Calculated properties

crystal  symmetry  system  functional  remark  result
CH3N(C)CH2* ⟶ CH2N(C)CH2* + H* at the Ni-terminated (100) facet of δ-phase Ni2Si (lattice constants b < a < c)  -  -  harmonic transition-state theory on RPBE//rev-vdW-DF2  -  log10 of the forward rate constant in s⁻¹ (200 °C) 2.1; log10 of the forward rate constant in s⁻¹ (300 °C) 3.9; log10 of the forward rate constant in s⁻¹ (400 °C) 5.2; log10 of the backward rate constant in s⁻¹ (300 °C, per site at unit coverages) 9.8
α-cristobalite SiO2(101) with 4.9 single silanols per nm²  -  reaction O-Zr(NMe2)3* + H → O-Zr(NMe2)2* + HNMe2 (ligand's removal by a hydrogen atom; following O-H* + Zr(NMe2)4 → O-Zr(NMe2)3* + HNMe2; the grafted Zr is bonded to one O and one OH of the surface), 1.63 nm² cell  r2SCAN+rVV10  -  zero-point correction to the transition-state energy (relative to the separated reactants) 0.14 eV
gallium nitride GaN  -  In_Ga–v_N pair, total magnetic moment 1 μB for q = +2 and 0 μB for q = +1  DFT-r2SCAN  one charge would lose its carrier to a band  mass-weighted displacement ΔQ between the charge states (+2/+1) 3.04 amu^½ Å; largest displacement of an atom between the charge states (+2/+1) 0.17 Å
solid Ga(PMe3)ClH2  -  molecular crystal, space group P21, 2 formula units per primitive cell  rev-vdW-DF2  this method missed its lab check on differences between like compounds; melting and decomposition are ignored; this method overstates metal-organics' vapor pressures, on average over tenfold; this functional's sublimation energies depend on the pseudopotentials  log10 of the vapor pressure in Pa (25 °C) -0.5; log10 of the vapor pressure in Pa (75 °C) 1.8; log10 of the vapor pressure in Pa (125 °C) 3.4; sublimation temperature at a vapor pressure of 1 Torr 358 K
unsupported w-ZnO(10-10) film (P6_3mc, 6 cation layers)  -  2×1 cell, with 1 × (3 O replaced by 2 N) on each face per 34 Å² cell  one-shot HSE06 on r2SCAN+rVV10 orbitals and geometries  not checked against measurements; the k-mesh can miss a band edge  ionisation energy (mean of both faces) 5.96 eV; electron affinity (mean of both faces) 4.08 eV; calculated band gap (counting any surface states) 1.88 eV
non-defect O atom near the interface of a-InGaZn4O7 with an a-Al2O3 overlayer  -  0.2 Å into the amorphous InGaZn4O7 from interface 2, total charge +1, reaction: O-H → H on another O, sought towards the channel's middle  DFT-r2SCAN  one path at one site in one model; not checked against measurements  forward barrier 0.58 eV; reverse barrier 0.23 eV; reaction energy (final less initial state) 0.35 eV
single antimony atom on free-standing graphene with a V2(555-777) defect  -  at the relaxed adatom position  r2SCAN+rVV10  this method missed its lab check  distance from the sheet's mid-plane 2.42 Å
amorphous HfO2 on amorphous Al2O3  -  Hf atom (bonded to 6 O at 1.97 to 2.49 Å; 3.8 Å from the defect's centre; 0.5 Å into the amorphous HfO2 from the interface) at an O vacancy (charge 0; 4.1 Å into the amorphous HfO2 from the interface) in a stack  DFT-HSE06  one small model of the interface  intrinsic-atomic-orbital (IAO) charge of Hf (ground state) 1.59 e
clean (110) surface of Mo  -  reaction HfCl4 → HfCl3* + Cl* (dissociative adsorption), 1.12 nm² supercell  r2SCAN+rVV10  -  Hf-Cl distance at the transition state (a bond that the reaction breaks) 3.18 Å; lower bound on the transition state's imaginary frequency 20 cm-1
N on O's site in amorphous In-Ga-Zn oxide (In:Ga:Zn = 3:2:1)  -  at an O site originally bonded to Ga at 1.98 Å, Ga at 2.11 Å, In at 2.12 Å, In at 2.19 Å, Fermi level at the conduction band minimum, against ½N2 and ½O2  DFT-r2SCAN  a learned potential made the glass; not checked against measurements, and a related check on crystals missed; a single hole may be bound too weakly; one site in one model  formation energy (charge 0) 4.76 eV
CH3O* → CH3* + O* on Al/Ni-terminated NiAl(110)  -  -  harmonic transition-state theory on rev-vdW-DF2  this method missed its lab check on barriers  log10 of the forward rate constant in s⁻¹ (200 °C) -1.7; log10 of the forward rate constant in s⁻¹ (300 °C) 0.9; log10 of the forward rate constant in s⁻¹ (400 °C) 2.7; log10 of the backward rate constant in s⁻¹ (300 °C, per site at unit coverages) -1.4
BPSG dielectric containing three boron and two phosphorus atoms per 14 silicon atoms (represented by Si28B6P4O75)  -  one NO molecule, guest in the most stable position of one cell, its centre 3.1 Å from the nearest atom of the empty glass, nearest guest–host pair N–O at 2.92 Å  r2SCAN on r2SCAN+rVV10 geometries  not checked against measurements; the glass is a bond-switching model; the search can miss sites where the gas takes an electron or reacts  solution energy (from the free gas, negative if bound) -0.14 eV
InGaZnO4 (amorphous, quench rate = 270 K/ps)  -  O atom (of a hydroxyl; neighbours Zn at 2.05 Å (which has 4 O), Ga at 2.06 Å (5 O), In at 2.59 Å (6 O); H at 0.976 Å; 0.98 Å from the defect) at interstitial H (charge +1; as a hydroxyl; nearest metals Ga at 2.4 Å, Zn at 2.5 Å, Zn at 2.6 Å, In at 2.9 Å and Zn at 2.9 Å)  r2SCAN ΔSCF  a learned potential made the glass; includes a lasting rearrangement of the glass; without the cell's charged background, about 0.2 eV higher per unit of positive charge  core-level O 1s binding-energy shift (relative to its element's mean in the defect-free film) 1.75 eV
gaseous Sn(O)Me2  -  name: dimethyloxotin  r2SCAN-D4//ωB97X-D3(BJ)  not checked against measurements; the ion is at best metastable  adiabatic ionization energy 8.12 eV
Σ89 (994)[1-10] symmetric tilt grain boundary in bcc Ta  -  -  DFT-r2SCAN  not checked against measurements; may depend on the cell's size  work of separation to the crystal's plain, relaxed faces 4.34 J/m²
shorted Hf0.5Zr0.5O2 FeCAP (Pca21 phase, (001) orientation) with TiN(110) on both sides  -  thickness: 8 cation planes, alloy: ordered, electrodes: TiN (B1) strained to the film, model: abrupt single-domain, P reference: cubic fluorite  TASK on r2SCAN+rVV10 geometries  the same calculation in HSE06 missed its lab check  electron barrier (interface that the polarization points away from) 2.10 eV; electron barrier (interface that the polarization points toward) 0.91 eV; hole barrier (interface that the polarization points away from) 3.20 eV; hole barrier (interface that the polarization points toward) 4.40 eV
solid Ti(C14H19)Cl3 (C14H19 has SMILES CC1=C(C)C(C)c2c1c(C)[c-](C)c2C)  -  molecular lattice, space group P212121, primitive-cell Z = 4  PBE0-D4//rev-vdW-DF2  the same calculation in rev-vdW-DF2 missed its lab check on differences between like compounds  static sublimation energy (no vibrations) 106.9 kJ/mol; sublimation enthalpy at 298 K (estimated as the static energy minus 2RT) 102.0 kJ/mol; D4 dispersion part of the static sublimation energy 111.3 kJ/mol
amorphous InGaZnO_x (In/Ga/Zn molar ratio 1/2/1)  -  O atom (of a hydroxyl; neighbours Zn at 2.02 Å (which has 5 O), Zn at 2.19 Å (4 O), In at 2.21 Å (5 O); H at 0.978 Å; 0.98 Å from the defect) at interstitial H (charge +1; as a hydroxyl; nearest metals Zn at 2.3 Å, Ga at 2.5 Å, In at 2.7 Å, Zn at 2.8 Å and Ga at 3.0 Å)  HSE06 ΔSCF on r2SCAN geometries  a learned potential made the glass; includes a lasting rearrangement of the glass; without the cell's charged background, about 0.2 eV higher per unit of positive charge  core-level O 1s binding-energy shift (relative to its element's mean in the defect-free film) 1.09 eV
Cu  Fm-3m  Al-Cl pair (Al on Cu's site and Cl on Cu's site), 108-site supercell, 5.10 Å apart, on lattice sites 5.05 Å apart, sharing 1 host neighbour  DFT-r2SCAN  -  shortest Cl-Cu distance 2.60 Å; displacement of Cl off the lattice site 0.01 Å
Ru-on-Al point defect in the 52.2° asymmetric (3 -4 0)//(2 -11 10) Σ75 grain boundary of RuAl (CsCl structure)  -  lowest-energy configuration found, 3.0 antisites/nm²  DFT-r2SCAN  not checked against measurements  segregation energy from a substitutional site in bulk RuAl (negative if bound) (mean per antisite atom) -0.44 eV
gas-phase reaction SiCl3N(C(CH3)(NCH3))(CH3) → SiCl3NHCH3 + CH3NCCH2  -  -  ωB97M(2)//PBE0-D3(BJ)  not checked against measurements  reaction enthalpy at 298 K 158.6 kJ/mol
C  Fd-3m  in hydrostatic tension  DFT-r2SCAN  -  lowest phonon frequency (over a small supercell's wavevectors without the translations, negative if imaginary, at 14% mean linear strain) 13.37 THz
TiP-type HfP  P63/mmc  r2SCAN structure  HSE06 + Boltzmann transport with a constant relaxation time  the same calculation in r2SCAN missed its lab check on Hall coefficients for a constant mean free path  ordinary weak-field Hall coefficient at 295 K (negative if electron-like) (field along a) -20.1 ×10⁻¹⁰ m³/C; ordinary weak-field Hall coefficient at 295 K (negative if electron-like) (field along c) -7.81 ×10⁻¹⁰ m³/C; ordinary weak-field Hall coefficient at 295 K (negative if electron-like) (averaged over directions) -16.0 ×10⁻¹⁰ m³/C
gas-phase reaction SeH(nPr) → SeH2 + propene  -  -  r2SCAN-D4//PBE0-D3(BJ)  not checked against measurements  reaction enthalpy at 298 K 77.8 kJ/mol
GeSi3  P-4m2  Cd_Ge defect, ordered alloy  G0W0 from r2SCAN + r2SCAN relaxation energies  a charge may not be stable; not converged with the cell's size; not checked against measurements  transition level above valence band (-1/-2) 0.80 eV
antipolar orthorhombic (Pbca) ZrO2  -  clamped to the polar phase's (111) plane at +1% biaxial strain, in its own lowest orientation  HSE06 on r2SCAN+rVV10 geometries  not checked against measurements  highest filled level relative to the polar Pca21 film's (aligned at the anions) -0.10 eV; lowest empty level relative to the polar Pca21 film's (aligned at the anions) -0.21 eV
bixbyite In2O3  -  N_O–Si_In pair, charge +3, spin 1/2, on the In site with 6 O at a mean 2.19 Å, about C1 symmetry, nucleus: In with 5 O at 2.09 to 2.31 Å, 3.56 Å from the atom with the most spin  r2SCAN on HSE06 geometries  -  net spin on the atom (in its Voronoi cell) -0.001 electrons
nonpolar layered hexagonal AlN in which the layers are held flat, zinc substitutes for 18.8% of the cations and 6.25% of the nitrogen sites are left empty to compensate  -  zero external stress, random alloy modelled by one Al39Zn9N45 SQS  DFT-r2SCAN  not checked against measurements  lattice constant a 3.337 Å; lattice constant c 4.191 Å
W_Ru in a-Ru72B28  -  mean value over the sites sampled  RPBE on r2SCAN geometries  not checked against measurements; a learned potential made the glass; sites were chosen for an easy hop of the host's atom  binding energy to a neighbouring Ru vacancy (positive if they attract) 0.03 eV
Cu-Al compound CuAl2  I4/mcm  interstitial Br (Br_i) diffusion  DFT-r2SCAN  not checked against measurements; the small cell strains the interstitial, raising its energy; the small cell strains the saddle, raising its energy; the whole cell distorts at a saddle, so it may depend much on the cell's size; one hop wasn't confirmed by a DFT saddle, so a barrier may be higher  migration barrier for diffusion in three dimensions (without zero-point energy) 2.05 eV; migration barrier for diffusion in three dimensions (with zero-point energy) 2.04 eV
amorphous In-Ga-Zn oxide (In:Ga:Zn = 4:2:3)  -  O atom (bonded to 3 In and 1 Ga at 2.01 to 2.36 Å), defect-free, quenched sample 4  DFT-r2SCAN  such values missed their lab check; a learned potential made the glass  quadrupole coupling C_Q of ¹⁷O 3.16 MHz; field-gradient asymmetry η 0.68
H at an interstitial site in amorphous In-Zn oxide (In:Zn = 5:1 at. ratio)  -  S5 (174-atom structural model)  HISS + transition-state theory with r2SCAN prefactors  a learned potential made the glass; the activation energy is too high, to judge by measurements  log10 of the defect's diffusivity in cm²/s (charge +1, at 100 °C) -19.1; log10 of the defect's diffusivity in cm²/s (charge +1, at 200 °C) -15.2; log10 of the defect's diffusivity in cm²/s (charge +1, at 300 °C) -12.6; log10 of the defect's diffusivity in cm²/s (charge +1, at 400 °C) -10.8